First-principles data

With DFT (PBEsol), we obtain for Zn3In (space group Pm-3m) a lowest optical phonon at the zone centre (negative if imaginary) of 52.30 cm⁻¹.

Calculations on ordered GaSe0.5S0.5 (space group P6_3mc) (-1% uniaxial deformation along [1-100]) with PBE+D3 yield a mean electron mass of 0.15 m_e.

Calculations on rock-salt neodymium monosulfide with DFT (PBE) yield a net moment of 1.82 μB/atom.

With PBE+U, we obtain for Rb2KGdCl6 (space group Fm-3m) an energy of formation of -2.49 eV/atom.

With PET-OMat-S+D3(BJ) (machine-learned potential), we obtain for B2NP (space group P-6m2) (4 GPa) a volume of 11.8 Å³/atom.

Calculations on TaMo2W4Al (space group P4/mmm) with SCAN yield a density of states within about 0.2 eV of the Fermi level of 0.735 states/eV per atom.

Calculations on Nb2NAsO (space group P2/m) (2 GPa) with DFT (PBEsol) yield a calculated band gap of 0.00 eV.

With optB88-vdW, we obtain for PdNi3Ge4 (space group Pm) (+3% uniaxial deformation along [010]) a calculated band gap of 0.00 eV.

Calculations on RuCo6Ni (space group Pm) (-2.25% uniaxial deformation along [001]) with MACE-MPA-0 (machine-learned potential) yield an energy relative to the unstrained cell of 6.397 meV/atom and a uniaxial stress, positive in tension of -8.097 GPa.

Calculations on SrMn2V2O8 (space group R-3) with PBE+U yield a largest spin moment on one atom of 4.570 μB.

With PW91, we obtain for ordered ZnS0.5Se0.5 (space group P-4m2) a calculated band gap of 1.44 eV.

Calculations on AlBN2 (space group P3m1) (-3% biaxial strain parallel to (0001)) with HSE06@PBE yield a calculated smallest direct gap of 5.497 eV.

With DFT (PBE), we obtain for W3Co2Ni (space group P-3m1) a density of 15.11 g/cm³, a mean distance to the nearest neighbour of 2.496 Å, a lattice constant a of 4.220 Å, a lattice constant c of 5.187 Å and a mean distance from the W site to its 8 nearest neighbours of 2.617 Å.

With MACE-MPA-0 (machine-learned potential), we obtain for In2GaAlO6 (space group Cm) a shear modulus (Hill average) of 40.79 GPa and a Young's modulus (Hill average) of 107.8 GPa.

With PET-OMat-S (machine-learned potential), we obtain for ordered CdTe0.25Se0.75 (space group P-43m) (remark: without LO-TO splitting) a top optical phonon of 163 cm-1.

In the lab, unstrained Sb2S3 (Pnma) shows a smallest direct gap of 1.72 eV (single crystal, direct, optical absorption). With revPBE+D3(BJ), we obtain for Sb2S3 (space group C2/m) (-1.5% uniaxial strain along [100]) (remark: doubtful: the k-points may have missed a band edge, or a crossing of bands) a calculated smallest direct gap of 0.556 eV.